r²SCAN+rVV10 gives Ba5Te4Se (Immm) (at 600 K) a κL,a of 2.2 W/m-K, a b-axis lattice thermal conductivity of 2.3 W/m-K and a lattice thermal conductivity along [001] of 1.8 W/m-K. r²SCAN+U gives tetragonal Mg2NiF6 (magnesium nickel fluoride) (No. 136) (at a temperature of 600 K) a κL,a of 6.0 W/m-K, a b-axis lattice thermal conductivity of 6.0 W/m-K and a lattice thermal conductivity along [001] of 8.1 W/m-K. r²SCAN+rVV10 gives SrCaTe2 (P4/mmm) (at 300 K) a phononic part of the thermal conductivity of 7.6 W/m-K, a lattice thermal conductivity κ_pure of isotopically pure material of 7.7 W/m-K, a phonon thermal conductivity κph in grains of size 100 nm of 4.8 W/m-K, a phonon thermal diffusivity Dph of 6.5 mm²/s, a ρc_v of 1.17 MJ/(m³ K) and a heat-capacity-weighted relative anharmonic linewidth (% of phonon frequency) of 1.5. r²SCAN+rVV10 predicts that monoclinic tin selenide (SnSe) (No. 11) (at a temperature of 300 K) has a phononic part of the thermal conductivity of 1.3 W/m-K, a lattice thermal conductivity κ_pure of isotopically pure material of 1.3 W/m-K, a phonon thermal conductivity κph in grains of size 100 nm of 1.1 W/m-K, a phonon thermal diffusivity Dph of 0.88 mm²/s, a ρc_v of 1.51 MJ/(m³ K) and a heat-capacity-weighted relative anharmonic linewidth (% of phonon frequency) of 4.5. Experiment gives SnSe (Pnma) a thermal conductivity of 0.65 W/(m K) (polycrystal, 300 K, total).